Simulation summary

## rhombohedral Ag3Na3Sb2 (R-3m, #166), +1% uniaxial strain parallel to [0001]
DFT-PBEsol results
computed minimum direct band gap: 0.457 eV

## La2TiTe (R-3m)
PBEsol+DMFT results
remark: not the ground state
largest local d moment surviving at long times in the paramagnet: 1.803 Bohr magnetons
instantaneous d-shell moment (maximum over sites): 2.188 Bohr magnetons
quasiparticle mass enhancement factor m*/m_b: 3.042

## Ta3TiW2C3 (P3m1)
r2SCAN+rVV10 results
atomic volume: 13 Å³ per atom

## In3AlSbAs3 (R3m)
PET-OMat-S (machine-learned potential) results
elastic stiffness constant C44: 22.87 GPa
ν_VRH: 0.272
H_V (empirical estimate): 3.933 GPa
isotropic aggregate V_P: 4.077 km s⁻¹
isotropic aggregate V_S: 2.281 km s⁻¹
θ_D from elastic constants: 243.9 K

## tetragonal Br2CdF2Rb2 (I4/mmm, #139)
DFT-HSE06 results
computed energy gap: 4.6 eV

## trigonal AsGa3Sb2 (P3m1, #156), P = 6 GPa
HISS+SOC results
remark: doubtful
computed minimum direct band gap: 0.357 eV

## rhombohedral AsGeK (R3m, #160)
DFT-PBEsol results
computed minimum direct band gap: 0.487 eV

## triclinic Cs2Hg3Pb2S8 (P-1, #2)
DFT-r2SCAN results
atomic volume: 31 Å³ per atom

## tetragonal CaN4SrZr2 (P4mm, #99)
DFT-PBEsol results
remark: without LO-TO splitting
ω_max(Γ): 736 cm^-1

## monoclinic F4SbTl (C2, #5), (001) biaxial strain, ε = -1%
MACE-MPA-0 (machine-learned potential) results
lowest Γ-point phonon frequency excluding acoustic modes (imaginary reported as negative): 29.66 cm^-1

## YSF (Pnma), -2% biaxial strain in the (001) plane
DFT-r2SCAN results
longest S–X distance (X = first-shell neighbor): 3.053 Å
perpendicular strain ε_⊥ along the (001) normal: 0.836 %

## hexagonal InRe (P6/mmm, #191)
SCAN+rVV10 results
computed energy gap: 0.0 eV

## tetragonal BaLi2Te2 (I4/mmm, #139)
LDA (VWN) results
remark: doubtful
conduction-band effective mass: 0.39 mₑ

## monoclinic BaP2Pt (P2/m, #10)
BEEF-vdW results
atomic volume: 24 Å³ per atom

## beta-MoNi4, (001) biaxial strain, ε = -3%
DFT-r2SCAN results
remark: without LO-TO splitting
ω_max(Γ): 286 cm^-1

## trigonal AuInPd3Sn (P3m1, #156)
DFT-PBEsol results
lowest Γ-point phonon frequency excluding acoustic modes (imaginary reported as negative): 53.64 cm^-1